1. intermetallic YCuTl5 (P4/mmm): LDA density of states within about 0.2 eV of the Fermi energy 0.534 states/eV per atom